Relaxed structures from a DFT study of the aqueous cleavage of the W-O bond of WO2(OH)-OWO2OH (a cluster model of WO3) by H2SO4; 3 further explicit waters, its parts already together

They can include metastable forms and fragments. Learned potentials proposed many of the starting structures.

An intermediate (10 H, 14 O, 1 S and 2 W atoms, singlet), relaxed in B3LYP-D4 in a continuum of water:
27
pbc="F F F"
O -1.844 1.046 1.983
W -0.729 -0.415 2.139
O -0.222 -0.259 3.767
O -2.018 -1.782 2.444
O 0.721 0.404 1.219
W 1.882 0.951 -0.172
O 1.888 2.659 0.069
O 3.459 0.441 0.328
O 1.647 -1.436 -0.687
O 0.061 0.869 -1.49
S 0.817 0.903 -2.829
O 0.559 2.121 -3.552
O 2.248 0.936 -2.203
O 0.629 -0.324 -3.561
O 0.546 -2.127 1.674
O -2.06 2.297 -0.25
O -1.386 -0.913 -0.044
H -2.341 -0.849 -0.206
H 2.498 -1.831 -0.942
H 0.128 -3.004 1.684
H -1.322 1.955 -0.794
H 1.007 -1.732 -1.358
H 1.034 -2.032 0.813
H -1.878 3.244 -0.136
H -1.975 1.552 1.098
H -2.398 -2.321 1.731
H -0.952 -0.355 -0.727

An intermediate (10 H, 14 O, 1 S and 2 W atoms, singlet), relaxed in B3LYP-D4 in a continuum of water:
27
pbc="F F F"
O 1.986 1.383 2.548
W 2.014 0.402 1.121
O 3.411 0.94 0.257
O 2.359 -1.291 1.997
O 0.442 1.07 0.243
W -1.488 0.896 0.533
O -1.799 2.259 1.516
O -3.275 0.526 0.007
O -1.292 -0.406 1.793
O 0.799 2.556 -1.949
S -0.584 2.06 -2.524
O -1.473 1.959 -1.31
O -0.4 0.742 -3.101
O -1.032 3.092 -3.411
O 1.601 -1.188 -0.48
O -0.104 -2.606 1.892
O -1.037 -0.881 -1.012
H 2.631 -1.238 2.928
H 0.834 -2.304 1.91
H 0.968 2.065 -1.098
H 1.942 -2.08 -0.309
H -3.498 -0.04 -0.751
H 0.641 -1.278 -0.692
H -0.195 -3.121 1.074
H -0.835 -1.351 1.788
H -0.932 -0.558 -1.937
H -1.68 -1.609 -1.032

An intermediate (10 H, 14 O, 1 S and 2 W atoms, singlet), relaxed in B3LYP-D4 in a continuum of water:
27
pbc="F F F"
O 2.119 -2.469 -1.972
W 1.508 -0.87 -1.737
O 2.813 0.151 -2.23
O -0.576 -1.65 -1.345
O 1.562 -0.695 0.132
W 0.862 -0.584 1.899
O 0.632 -2.255 2.272
O 2.269 -0.155 2.813
O -0.359 0.14 3.508
O -1.584 1.702 0.022
S -2.188 0.659 0.888
O -3.357 0.05 0.288
O -1.102 -0.442 1.023
O -2.414 1.168 2.252
O 0.69 -0.964 -3.735
O 0.196 0.966 -1.904
O 0.791 1.668 1.356
H -1.263 -1.517 -2.019
H -1.208 0.592 3.213
H 0.017 -0.298 -3.966
H -0.943 -1.322 -0.487
H 0.369 -1.828 -4.049
H -0.515 1.176 -1.242
H 0.088 0.732 4.139
H 0.692 1.788 -2.046
H 0.884 2.285 2.099
H 0.018 1.973 0.825

The products' complex (10 H, 14 O, 1 S and 2 W atoms, singlet), relaxed in B3LYP-D4 in a continuum of water:
27
pbc="F F F"
O 2.369 3.114 0.24
W 2.427 1.468 0.761
O 4.088 1.015 0.637
O 2.022 0.701 -1.184
O 2.282 1.607 2.652
W -1.299 -1.305 -1.722
O 0.021 -2.388 -1.963
O -2.37 -1.606 -3.042
O -0.35 0.326 -2.146
O -2.377 -2.386 -0.334
S -1.756 -1.976 1.039
O -1.082 -3.102 1.634
O -0.75 -0.963 0.467
O -2.75 -1.33 1.857
O 1.881 -0.726 1.121
O -2.824 0.327 -1.058
O 0.152 1.582 0.767
H -0.363 0.744 0.727
H -0.868 1.138 -2.282
H 1.554 2.131 3.027
H -3.751 0.058 -0.943
H 2.027 -1.014 2.038
H 0.959 -0.993 0.892
H 2.518 -0.098 -1.435
H -2.613 0.913 -0.311
H 1.078 0.59 -1.535
H -0.227 2.172 0.095

The reactants' complex (10 H, 14 O, 1 S and 2 W atoms, singlet), relaxed in B3LYP-D4 in a continuum of water:
27
pbc="F F F"
O 0.1 -0.059 2.534
W 0.128 -1.58 1.495
O 1.14 -2.59 2.431
O -1.52 -2.373 2.027
O 1.413 -0.92 0.227
W 1.71 0.327 -1.158
O 3.111 -0.054 -2.097
O 2.166 1.722 -0.215
O 0.751 -1.628 -2.337
O -0.809 2.354 2.175
S -0.871 3.129 0.929
O -1.676 4.323 1.031
O 0.594 3.669 0.643
O -1.216 2.259 -0.21
O -0.119 -2.936 -0.177
O 0.33 1.062 -2.22
O -1.396 -0.416 0.171
H -1.307 0.565 0.064
H 1.416 -2.128 -2.841
H 0.143 -2.562 -1.065
H -0.256 1.68 -1.724
H 0.072 -1.368 -2.983
H -0.968 -3.4 -0.271
H 1.213 2.926 0.368
H -0.275 0.857 2.339
H -2.341 -2.092 1.589
H -1.531 -0.767 -0.724
